DFT results

GeRu5 (space group P2/m) (uniaxial [010] strain of +2%, laterally clamped) was studied in HSE06 (remark: without LO-TO splitting), where its top optical phonon equals 267 cm⁻¹.
Within SevenNet-l3i5 (machine-learned potential), CaPb2SnTe4 (space group P2/m) (remark: without LO-TO splitting) is found to have a top optical phonon of 139 cm⁻¹.
Within PBEsol, Sn4GeSi3 (space group R3m) (remark: without LO-TO splitting) is found to have a top optical phonon of 432 cm⁻¹.
BeSeTe4Zn4 (space group Imm2) (biaxial ε∥ = +1.5%, (100) plane) was studied in PBEsol (remark: without LO-TO splitting), where its top optical phonon equals 460 cm⁻¹.